compound  symmetry  system  method  remark  result  measured
SrBe₂(PO₄)₂  P321, trigonal  -  HSE06  -  theoretical least direct gap 7.90 eV  -
HfVMo  Imma, orthorhombic  -  r²SCAN  -  net magnetic moment 0.00 μB per atom  -
Sr₄MnO₅  P3m1, trigonal  -  r2SCAN+U  -  net magnetic moment 0.00 μB per atom  -
Cs₃LiAg₂Bi₂  C2/m, monoclinic  -  HSE06 with spin-orbit coupling  -  excess of the least direct gap over the band gap by HSE06 with spin-orbit coupling 0.35 eV; narrowing of HSE06's band gap by spin-orbit coupling 0.23 eV  -
TeOF₂  P4₁, tetragonal  gap: HSE06, wavelength: 589, thickness: 500  r2SCAN+rVV10 with independent particles and HSE06's gap, where absorption reaches 1 per μm  by direct transitions alone, 0.05 eV above the indirect gap  photon energy at which absorption reaches 1 per μm 5.95 eV  -
CaTe  F4̄3m, cubic  -  GGA-PBE  -  density 3.11 g/cm³; energy above competing phases 244 meV/atom; cohesive energy 3.57 eV/atom  CaTe (B1, Fm-3m): density 4.33 g/cm³; CaTe (Fm-3m): cohesive energy 662 kJ/mol, or 3.43 eV per atom (heats of formation)
CsGaGeO4  P63  -  r2SCAN+rVV10  -  bulk modulus 67 GPa  -
Li₃Mn₂CAs₂  C2/m, monoclinic  double counting: following, kelvin: 600  PBEsol+DMFT at 600 K  -  magnetic ions' share of the states at the poorer edge of the gap by DMFT, taken as 0 if there is no gap or a wide band sets it 16 %  -
SCl2  P21  -  r2SCAN+D4  -  formation energy -0.23 eV per atom  -
TlAuS₂  P4/mbm, tetragonal  -  GGA-PBEsol  -  theoretical band gap 0.00 eV  -
LaScAs  I4/mmm, tetragonal  -  GGA-PBE  -  density 5.69 g/cm³; energy above competing phases 18 meV/atom; cohesive energy 4.80 eV/atom; states at Fermi level 1.25 per eV per atom  -
PaOF₃  R3m, rhombohedral  -  r2SCAN+rVV10  -  volume 15.3 Å³ per atom  -